Crystal  Space group  System  Method  Workfunction [eV]
Ti4C3N  R-3m, no. 166  (01-18) slab, top layer Ti4C3N, then Ti4C3N  r2SCAN meta-GGA  3.9
Al2V3C  P4132, no. 213  (1 0 0) slab, top layer half a layer of VC, then Al  r2SCAN meta-GGA  4.1